amorphous Al2O3 with 7.2 OH per nm², reaction O-H* + MoCl5 → O-MoCl4* + HCl at a full inhibitor layer of 1,2,4-triazole (bound by triazole + OH* → C2H2N3* + H2O; 2.7 per nm²), 1.11 nm² cell, gas at 10 Pa | transition-state theory on optB88-vdW//r2SCAN+rVV10 (remark: not checked against measurements; one patch of a glass that a learned potential made; the slab has a lower form; with estimated vibrations) | log₁₀ of the net reaction rate per surface site (s⁻¹) at 250 °C, side reactions ignored 1.1 | log₁₀ of the net reaction rate per surface site (s⁻¹) at 400 °C, side reactions ignored 3.0 | log₁₀ of the net reaction rate per surface site (s⁻¹) at 550 °C, side reactions ignored 2.5
amorphous InGaZnO4 (cooled at 3 K/ps), In atom (bonded to 5 O; to 6 O without the defect; 2.48 Å from the defect) at an O vacancy (charge 0; the missing O was bonded to 2 In, 1 Ga and 1 Zn; nearest metals Ga at 1.5 Å, Zn at 1.8 Å, In at 2.0 Å, In at 2.5 Å and Zn at 3.3 Å) | DFT-r2SCAN (remark: such values missed their lab check, which had only other elements; a learned potential made the glass) | ¹¹⁵In C_Q -192 MHz | EFG asymmetry parameter η 0.34
α-cristobalite SiO<sub>2</sub> (101) with silanol number α<sub>OH</sub> = 4.9 nm⁻² (single silanols), O atom (in CH4GaO; bonded to H and Ga; accepting an H bond from O) of the adsorbed product of the step O-GaMe2* + H2O → O-GaMe(OH)* + CH4 (earlier: GaMe3 binds at O-H and loses Me as CH4), adsorption density 0.61 nm⁻² | r2SCAN ΔSCF on r2SCAN+rVV10 geometries (remark: not checked against measurements; the product may have lower forms) | O 1s binding energy shift relative to O bonded to 2 H in gas-phase H<sub>2</sub>O -2.20 eV | initial-state term of ΔE<sub>B</sub>(O 1s) relative to O attached to 2 H in H<sub>2</sub>O gas 0.13 eV | final-state component ΔE<sub>final</sub> of the O 1s shift from O bonded to 2 H in H<sub>2</sub>O gas -2.33 eV
amorphous In-Ga-Zn oxide (In:Ga:Zn = 3:1:1), Zn atom (bonded to 5 O; to 4 O without the defect; 2.73 Å from the defect) at interstitial H (charge +1; as a hydroxyl; nearest metals Zn at 2.5 Å, In at 2.7 Å, Zn at 2.7 Å, In at 2.8 Å and Zn at 2.8 Å) | DFT-r2SCAN (remark: not checked against measurements; a learned potential made the glass; without the cell's charged background, about 0.2 eV higher per unit of positive charge; with the core hole its sign may differ) | initial-state chemical shift of the Zn 1s binding energy from its mean in the defect-free film -0.07 eV | defect-induced initial-state shift in the Zn 1s binding energy of the same atom -0.03 eV